Computed values

When a C atom (in C5H7O2; bonded to O and 3 C; one of 2 alike) of reacted acetylacetone (enol) (split into C5H7O2 (on C and Si) and H (on C)) on bare 4H-SiC(11-20) (0.93 nm⁻² coverage) is calculated with r2SCAN+rVV10 (remark: other products may be lower), the bond length C-O is 1.42 Å, the shortest bond length C-C is 1.50 Å, the longest bond length C-C is 1.53 Å and the height above the adsorbate-free surface's top heavy atom is 2.2 Å.
When a C atom (in C5MoO5; bonded to O, and to 3 Pd of the surface) of reacted Mo(CO)6 (split into C5MoO5 (on Pd) and CO (on Pd)) on adsorbate-free Pd (111) facet (0.95 nm⁻² coverage) is calculated with r2SCAN+rVV10 (remark: other products may be lower), the bond length C-O is 1.21 Å, the shortest bond length C-Pd (to the surface) is 2.00 Å, the longest bond length C-Pd (to the surface) is 2.07 Å and the height above the adsorbate-free surface's top heavy atom is 1.3 Å.
When a C atom (bonded to O and 2 C, and to O of the surface) of intact adsorbed hexafluoroacetylacetone (enol) on amorphous HfO<sub>2</sub> with 6.7 F atoms/nm² (0.84 nm⁻² coverage) is calculated with r2SCAN+rVV10 (remark: one small patch, and a learned potential made the glass; the surface is metastable, as it has a lower form; a bond of the surface opens), the bond length C-O is 1.36 Å, the shortest bond length C-C is 1.51 Å, the longest bond length C-C is 1.55 Å, the bond length C-O (to the surface) is 1.45 Å and the height above the adsorbate-free surface's top heavy atom is -1.6 Å.
When a carbon dopant on an oxygen site paired with a scandium dopant on a hafnium site in HfZrO<sub>4</sub> in Pc (C1-symmetry defect of charge -1 at a 3-fold coordinated oxygen site, polar orthorhombic structure with alternating (001) layers of hafnium and zirconium) is calculated with PBEsol at r2SCAN's lattice, the bond length C-O (at the defect) is 1.492 Å.